{"formula": "monoclinic Ti4Ag2Al9Fe", "sg": "Cm, no. 8", "case": "far pair", "xc": "rMS-RPBEl", "density of states within about 0.4 eV of the Fermi level [states/eV per atom]": 0.467, "spin polarisation near the Fermi level [%]": -2.76, "net spin moment of the cell [μB]": 4.098, "largest spin moment on one atom [μB]": 2.444}
{"formula": "monoclinic SrAg7Zn5", "sg": "C2, no. 5", "case": "cadmium dopant on a zinc site (next to 6 Ag and 4 Zn), 1 in 10", "xc": "DFT-HSE06", "density of states within about 0.4 eV of the Fermi level [states/eV per atom]": 0.299}